Simulation summary

We ran HSE on a Si dangling bond (backed by two Si and one Ge, a model of the Pb1 centre) with B in place of the Si near the interface of Si0.75Ge0.25(001)/SiO2 interface with Si0.75Ge0.25 pseudomorphically strained to Si (distance from interface 1 into the Si0.75Ge0.25: 1.0 Å) (remark: one site in one model; shallow levels aren't counted) and found that its sole stable charge state within the Si0.75Ge0.25 band gap is 0.00 e.